beta-Si3N4 [P63/m], interstitial Ir, charge 0, spin 1/2, about C1 symmetry, nucleus: Ir with 3 N at 2.23 to 2.43 Å and 1 Si at 2.34 Å, part of the defect and with the most spin
functional: HSE06
Voronoi spin population of the atom: 0.801 electrons
net s-electron spin within the atom's projector augmented-wave sphere: 0.148 electrons
atomic p spin population ρp (PAW sphere): 0.004 electrons
d-orbital spin population in the atom's PAW sphere: 0.714 electrons

rutile GeO2, Rh-for-Ge substitution (Rh_Ge), charge 0, spin 1/2, about D2h symmetry, nucleus: Rh with 6 O at 1.93 to 1.95 Å, part of the defect and with the most spin
functional: r2SCAN on HSE06 geometries
Voronoi spin population of the atom: 0.622 electrons